First-principles data

With r2SCAN+D3(BJ)-ATM+SOC, we obtain for MgIn<sub>2</sub>Ga<sub>2</sub> (No. 127) a density of states within about 0.4 eV of the Fermi level of 0.412 states/eV per atom.